Simulation summary

InAl3As3Sb (space group Cm), (010) surface, 4.2 Å thick
functional: GGA-PBEsol
electron affinity (EA): 3.78 eV

Sr2MnO3F (space group P4/nmm), (100) surface, 3.8 Å thick
functional: r2SCAN+rVV10
remark: not the ground state
electron affinity (EA): 3.41 eV

Tl2Ga2S3Se (space group Pm)
functional: GGA-PBEsol
calculated energy gap: 0.56 eV

intermetallic Hf3Ir2RhAl3 (space group P-62m), (10-10) surface, 18.6 Å thick
functional: HISS
electron work function: 4.21 eV

WSi2C3 (space group Imm2), (010) surface, 9.6 Å film
functional: BLYP
mean density of states in a window of roughly ±0.2 eV centred on E_F: 0.272 states/eV per atom

ZrCuSn (space group P-6m2), As substituting for Sn, 1 in 12
functional: HSE06
mean density of states in a window of roughly ±0.4 eV centred on E_F: 0.324 states/eV per atom

strontium manganese nickel germanide SrMnNiGe2 (space group I-4m2)
functional: r²SCAN
magnetization M: 0.67 Bohr magnetons per atom

vanadium niobium molybdenum oxide VNbMo2O10 (space group P4mm), neutral Nb self-interstitial (Nb_{i}), pure-element reservoirs, 28-atom supercell
functional: GGA-PBEsol
remark: doubtful
formation enthalpy: -0.85 eV

hafnium titanium vanadium selenide HfTi2VSe8, P substituting for Se (P_{Se}) (next to 1 Hf and 2 Ti) in a sheet, 1 of 16 replaced
functional: N12
remark: doubtful
electron work function: 5.16 eV

HgZn4STe4 (space group Imm2), (100) surface, 8.5 Å thick
functional: r²SCAN
surface energy σ: 0.29 J/m²

NbPtS2Se2 (space group Cm)
functional: PBEsol+DMFT
largest lasting magnetic moment of any d shell in the paramagnetic regime: 0.160 Bohr magnetons
largest equal-time local magnetic moment of any d shell: 1.680 Bohr magnetons
quasiparticle mass renormalisation: 1.065

iridium palladium silicide IrPdSi2 (space group P21/m), (001) surface, 12.1 Å thick
functional: r²SCAN
surface energy σ: 2.02 J/m²

Cd10S2Te3Se5 (space group Pm)
functional: r²SCAN
volume per atom: 30.0 Å³/atom

Au4Cu3In (space group Fmmm)
functional: SevenNet-l3i5 (machine-learned potential)
remark: doubtful: it relaxed to a cell whose proportions differ from the given one's by over 8%
volume per atom: 16.3 Å³/atom

InAl5N5As (space group P3m1), S substituting for N (SN) (site 1 of 5), 1 of 15 replaced
functional: PET-OMat-S (machine-learned potential)
substitution energy: 1.86 eV

magnesium cadmium mercury telluride Mg2Cd2HgTe5 (space group Imm2), (100) surface, 4.6 Å thick
functional: MS0
calculated energy gap: 2.38 eV

intermetallic Ca4Ir (space group Pm-3m), neutral Ca vacancy (VCa) (12-fold site), supercell size: 40 atoms, chemical potential limit: Ca-rich
functional: PET-OMAD-S (machine-learned potential)
formation enthalpy: 0.54 eV

intermetallic BaPtGa (space group P4/nmm), (100) surface, 6.9 Å thick
functional: HSE06
remark: doubtful: it includes the strain energy of another functional's geometry
surface energy σ: 0.62 J/m²

intermetallic TiMoAuAl (space group Pmmm), Nb substituting for Ti (NbTi), 1 of 8 replaced
functional: PET-OMat-S (machine-learned potential)
substitution energy: 0.58 eV

intermetallic Co5Ga4Al (space group P4/mmm), (101) surface, 5.6 Å thick
functional: r²SCAN
remark: doubtful
surface energy σ: 2.07 J/m²

intermetallic RuCu4Al5 (space group Cm), neutral Cu-on-Al antisite defect (CuAl) (next to 3 Al, 7 Cu and 1 Ru), 30-atom supercell
functional: HSE06
mean density of states in a window of roughly ±0.4 eV centred on E_F: 0.287 states/eV per atom

intermetallic Ba5Au2Ga (space group Fmmm), Li substituting for Au (LiAu), 1 of 8 replaced
functional: HSE06
remark: doubtful: it includes the strain energy of another functional's geometry
substitution energy: 1.59 eV

intermetallic Mg2Ag5Cu (space group Pbam), Au substituting for Mg (AuMg), 1 of 8 replaced
functional: HSEsol
mean density of states in a window of roughly ±0.4 eV centred on E_F: 0.230 states/eV per atom

HgZn4Te5 (space group Imm2), (100) surface, 4.3 Å film
functional: HSE06
calculated lowest direct bandgap: 2.845 eV